Computed values

ScNiAl4 (P21/m), (110) surface, 11.4 Å film by BEEF-vdW => work function 4.26 eV
monoclinic Ag-Al compound Ag3Al(001) (C2/c), thickness t = 11.7 Å by r²SCAN+D3(BJ) => work function 4.65 eV
cubic Hf-Pd-Zn compound HfPdZn2(110) (F-43m), thickness t = 8.9 Å by LDA => work function 4.58 eV
orthorhombic Zr2PdSi2 (zirconium palladium silicide) (Immm), (100) surface plane, thickness t = 7.6 Å by HISS => work function 3.72 eV
Co-Cu-Al compound CoCu2Al, (11-20)-oriented film, thickness of about 8 Å, with substitution of the outermost Al by Sn by r2SCAN => work function 4.34 eV
MoReS3Te (Pm), sheet, 5 layers by HSE06+D3(BJ) (remark: doubtful) => work function 3.82 eV
Ti4AlSb (titanium aluminum antimonide), (110)-oriented film, about 10 Å thick, orientation given in the ordered crystal's axes, with scandium in place of the outermost titanium by PBEsol => work function 2.88 eV
cubic Th-Ni-Pb compound ThNiPb(110) (F-43m), thickness t = 7.0 Å by TM => work function 3.52 eV
tetragonal Y-Sc-Ru-Ag compound YScRuAg(110) (P4mm), thickness t = 11.7 Å by r²SCAN+rVV10 => work function 3.71 eV
rhombohedral Sc-Zn-Al compound Sc4Zn3Al(11-20) (R-3m), thickness t = 9.4 Å by HSE06 => work function 3.88 eV
tetragonal ordered Mg0.2Zn0.8Pt(101) (P4/mmm), thickness t = 8.5 Å by HSE06 => work function 4.09 eV
tetragonal ordered Mg0.5Zn0.5Sc(110) (P4mm), thickness t = 11.1 Å by r²SCAN-L => work function 3.33 eV
LaNiGe (P63/mmc), (11-20) surface, 4.1 Å film by r2SCAN => work function 3.70 eV
rhombohedral Y-Rh-Au compound Y4Rh2Au(10-11) (R-3m), thickness t = 8.2 Å by HSE06 => work function 2.69 eV
tetragonal Sc-Rh-Pt-In compound ScRhPtIn(100) (I-4m2), thickness t = 10.7 Å by r²SCAN+D3(BJ)-ATM => work function 3.98 eV
orthorhombic La2CoPtGe4 (lanthanum cobalt platinum germanide) (Amm2), (110) surface plane, thickness t = 6.1 Å by PBEsol => work function 3.91 eV